Within r2SCAN+rVV10, ordered Ta0.75Nb0.25Co2 (R3m, no. 160) (under biaxial strain of +3% in the (0001) plane) is found to have a calculated electronic band gap of 0.00 eV. InAlAsSb (R3m) (-2.4% biaxial strain in the (0001) plane) was studied in PET-OMAD-S (machine-learned potential), where its strain energy per atom equals 11.75 meV/atom and its average in-plane stress (tensile positive) equals -2.851 GPa. TaGe2 (P6222) was studied in PBE, where its electronic density of states near the Fermi level (within about 0.2 eV) equals 0.365 states/eV per atom. Within Stillinger-Weber (force field), CdZn5S3Se3 (P3m1, no. 156) (remark: without LO-TO splitting) is found to have a maximum zone-center phonon frequency (no LO-TO splitting) of 439 cm^-1. Sn2TeS (P4/mmm) (on the lattice of Pb2TeS) was studied in SevenNet-l3i5 (machine-learned potential), where its Voigt–Reuss–Hill shear modulus equals 18.47 GPa, its VRH Young's modulus equals 45.31 GPa, its elastic constant C11 equals 51.71 GPa, its elastic constant C12 equals 25.33 GPa, its elastic constant C13 equals 5.66 GPa and its elastic constant C33 equals 71.75 GPa. Within HSE06@PBE, MgPbZr2O6 (Pmm2, no. 25) is found to have a calculated electronic band gap of 3.96 eV. Within PBE+D3(BJ), GaAl2N3 (P-3m1, no. 164) is found to have a volumetric mass density of 4.460 g/cc, a mean nearest-neighbour (NN) spacing of 1.905 Å, a unit-cell edge length a of 3.299 Å, a lattice constant c of 13.09 Å and a ⟨dNN⟩ (Ga site, 3-fold coordination) of 1.905 Å. Within PET-OMat-S (machine-learned potential), PtNiGeSi (Pm, no. 6) (under biaxial strain of +2% in the (010) plane) is found to have a cell volume per atom of 14.7 Å³/atom.